DFT results

Q: What does HSE06-D3(BJ)//r2SCAN+rVV10 give for the etch step (*O)3Si(CH3) + HF(g) + HF(g) → (*O)3SiF + CH4(g) + HF(g) (HF replacing CH3, with a second HF as the proton's relay) on α-cristobalite SiO2(101) surface with 4.9 Si-CH3 groups per nm² (lateral cell size: 1.63 nm²)?
A: The theoretical band gap of the thin slab before the reaction step, including surface states is 7.36 eV, the vacuum-referenced highest occupied eigenvalue of the slab prior to the step is -8.14 eV, the slab conduction band minimum (CBM) including surface states, relative to vacuum, before reaction is -0.78 eV, the theoretical electronic band gap of the thin slab in the transition structure, with surface states included is 7.46 eV, the theoretical E_g (thin slab with surface states, after the step, any gaseous product desorbed) is 7.51 eV and the highest occupied energy level of the slab relative to vacuum after the reaction step and removal of any gaseous product is -8.33 eV.

Q: What does optB88-vdW//rev-vdW-DF2 give for the reaction CH3CH2I* → C2H5* + I* on Mo(110) precovered with 4.5 N(CH3)2 per nm² (1.12 nm² cell) (remark: the same calculation in rev-vdW-DF2 missed its lab check on clean surfaces' barriers; the program warned about an electronic state; the layer rearranges into a higher form than its reference, and a lower one may exist; the barrier may be too low, as DFT didn't follow the whole path)?
A: The energy barrier for the surface reaction from the adsorbed initial state is 0.08 eV.

Task: estimate the r2SCAN with half a core hole result for an O atom (neighbours Ga at 1.83 Å (which has 4 O), Zn at 1.94 Å (4 O), In at 2.11 Å (5 O); 3.02 Å from the defect) at an O vacancy (charge +2; the missing O was bonded to 1 In, 2 Ga and 1 Zn; nearest metals Ga at 2.1 Å, Ga at 2.3 Å, In at 2.7 Å, Ga at 3.0 Å and Zn at 3.0 Å) in a-In–Ga–Zn–O with cation ratio In:Ga:Zn = 2:1:1 (broadened by 1 eV, energy scale aligned to the experimental peak of ZnO) (remark: such values missed their lab check; a learned potential made the glass; includes a lasting rearrangement of the glass).
Answer: rising-edge energy at 0.25 Mb in the O K-edge absorption spectrum 531.63 eV, centre of gravity of the oxygen K-edge X-ray absorption spectrum over 528–548 eV 538.73 eV, O K-edge NEXAFS peak position (1st of 4) 534.1 eV, photon energy of O K-edge absorption peak 2 of 4 535.8 eV, O K-edge absorption peak energy (3rd of 4 peaks) 538.6 eV and location of the 4th of 4 maxima in the O K-edge absorption cross-section 546.2 eV

Task: estimate the DFT (r2SCAN) result for an O atom (bonded to 2 In and 1 Ga; 3.68 Å from the defect) at an O vacancy holding one H (charge -1; as H on metal; the missing O was bonded to 3 In and 1 Ga; nearest metals In at 1.8 Å, Ga at 1.9 Å, In at 2.4 Å, In at 2.8 Å and In at 3.4 Å) in a-In–Ga–Zn–O with cation ratio In:Ga:Zn = 10:1:1 (remark: not checked against measurements; a learned potential made the glass; it may ionize in a larger cell; metals trap two of the electrons, and in HSE06 such forms are almost never as stable as charge +1; without the cell's charged background, about 0.2 eV higher per unit of positive charge; with the core hole its sign may differ).
Answer: O 1s BE shift (initial state only) vs. mean O BE of the defect-free film 0.34 eV and O 1s binding energy shift in the initial-state approximation, relative to the same atom without the defect -0.01 eV

Q: What does r2SCAN+rVV10 give for polar orthorhombic (Pca21) ZrO2 with Lu on 6.25% of the cation sites and compensating vacancies on 1.56% of the O sites ((001) film at +2% biaxial strain, one quasi-random Zr30Lu2O63 cell, lowest unconstrained path found for polarization reversal in 32 formula units)?
A: The volume per cation at the transition state is 35.27 Å³ and the theoretical E_g (at the transition state) is 4.0 eV.

Q: What does DFT (PBEsol) give for a single Hf adatom at a close-packed step of V(110)?
A: The first-neighbor distance to V at the foot of the step is 2.54 Å, the Bader charge at the step's foot is 0.27 e and the absolute Hirshfeld spin moment at the foot of the step is 0.00 μ_B.

Q: What does optB88-vdW//rev-vdW-DF2 give for the reaction [CH3][N]1[SiH]2[N]([CH3])[C]12[CH3]* → cyclo[C(CH3)N(CH3)SiHN(CH3)]* on Ni/Si-terminated NiSi(010) (axes b < a < c) (remark: the same calculation in rev-vdW-DF2 missed its lab check; it probably has a faster way to split; an earlier saddle may be higher; further bonds break past the saddle)?
A: The saddle-point energy with respect to the gaseous reactant is -3.20 eV.

Task: estimate the r2SCAN molecular dynamics result for one impact of a neutral 35 eV Ar atom on amorphous Al2O3 with fluorine, reconstructed (normal incidence, aimed at a point 0.1 Å from the middle of the widest gap between the top atoms, trajectory passing 0.39 Å from Al 1.4 Å below the top and 1.55 Å from O 0.9 Å below the top, slab at 0 K, depth measured down from the host's highest atom, negative above it) (remark: one trajectory, not a mean; a learned potential made the glass).
Answer: depth of the incident particle at 1 fs -2.49 Å, depth of the incident particle at 6 fs -1.84 Å, depth of the incident particle at 11 fs -1.19 Å, depth of the incident particle at 16 fs -0.55 Å, depth of the incident particle at 22.4 fs 0.11 Å and depth of the incident particle at 43.4 fs 0.29 Å

Task: estimate the ωB97M-V/C-PCM//B3LYP-D4 result for F⁻-assisted Si–Ge bond oxidation by H2O2 in water for the Si(OH)3-GeH3 cluster model of SiGe (3 additional explicit water molecules, 1 M preassociated etchant, stepwise oxidation) (remark: this method missed its lab check).
Answer: ΔG_PC relative to isolated reactants (T = 25 °C) -472.5 kJ/mol

Task: estimate the r2SCAN+rVV10 result for the etch step (*N)2(*NH)SiF + HF(g) → (*N)(*NH)SiF2 + *NH (HF breaking the Si-N back bond (to *N)) on amorphous Si3N4 surface with 4.3 F/nm² and 4.3 NH/nm² (1.16 nm² slab cell, reaction at the Si with starting bonds of 1.59 Å to F and 1.69, 1.80 and 1.84 Å to N, of which the 1.80 Å one is cleaved) (remark: not checked against measurements; one patch of a glass that a learned potential made; one site of one small amorphous model; the surface is metastable, as it has a lower form).
Answer: E_ads = E(surface + reactant) − E(surface) − E(reactant) -0.50 eV and product energy relative to the separated reactants at the best site found -2.29 eV

Task: estimate the LAK on r2SCAN geometries result for heavily silicon-doped InAlP2 (P-4m2) with 12.5% aluminum-site substitution (1.4×10²¹ cm⁻³) (ordered alloy, periodically repeated neutral dopants, lattice constants fixed at the undoped r2SCAN values, no SOC) (remark: the same calculation in HSE06 missed its lab check; the sampled k-points may miss some valleys).
Answer: electron optical effective mass (undoped host, same electron concentration, jellium background) 0.490 m_e and bare free-carrier plasmon energy of the impurity-free host with the same number of added electrons in jellium 1.96 eV

Q: What does DFT (r2SCAN) give for hexagonal ZnS (P6_3mc) (wurtzite)?
A: The Bader charge of Zn on the site beside 4 S is 0.95 e and the Bader charge of S on the site beside 4 Zn is -0.95 e.

Task: estimate the DFT (r2SCAN) result for an ordered alloy with Nb on 1 of 16 Cu sites in Cu (Fm-3m) (neutral Cu15Nb cell of symmetry Im-3m, in tension along [110], other stresses relaxed).
Answer: Cauchy stress at 1% tensile strain 1.22 GPa, Cauchy stress at 2.5% tensile strain 2.59 GPa, Cauchy stress at 5% tensile strain 3.91 GPa, Cauchy stress at 6.2% tensile strain 4.10 GPa, Cauchy stress at 7.5% tensile strain 4.01 GPa and Cauchy stress at 10% tensile strain 2.62 GPa

Q: What does hybrid DFT (HSE06) give for Zr on Mo's site beside O on S's site in free-standing monolayer 2H-MoS2 (remark: such sites, shapes and spins missed their lab check)?
A: The N_↑ − N_↓ (q = +1) is 1 μ_B, the distance from Zr to the nearest O atom, charge state q = +1 is 2.05 Å, the net atomic charge of Zr from Bader analysis, charge state +1 is 2.06 e, the distance from O to the nearest Zr atom, charge state q = +1 is 2.05 Å, the net atomic charge of O from Bader analysis, charge state +1 is -1.15 e and the distance from Zr to the nearest O atom, charge state q = 0 is 2.07 Å.

Task: estimate the hybrid DFT (HSE06) result for Zr on Hf's site next to interstitial O in HfO2 (Pca21) (charge -1, spin 1/2, about C1 symmetry, nucleus: O with 1 O at 2.00 Å, 2 Hf at 2.06 to 2.07 Å and 1 Zr at 2.32 Å, part of the defect, 2.0 Å from the atom with the most spin) (remark: this charge is never the stable one; the electron may be partly the host's own).
Answer: ¹⁷O A_iso -89.1 MHz, anisotropic ¹⁷O hyperfine coupling constant b (A∥ = a + 2b) -60.6 MHz, e²qQ/h for ¹⁷O -6.35 MHz, asymmetry of the EFG tensor 0.48, net spin within the atom's Voronoi cell 0.368 electrons and N_s↑ − N_s↓ in the atom's PAW sphere 0.013 electrons

Q: What does PW6B95-D3(BJ)//ωB97X-D3(BJ) give for the product-side complex on the gas-phase ligand-exchange pathway from GaH(C2H5)2 + BH3 to GaH2(C2H5) + BH2CH2CH3 (in the singlet electronic state) (remark: not checked against measurements)?
A: The H(298 K) − ΣH(free reactants, 298 K) is -156.7 kJ/mol.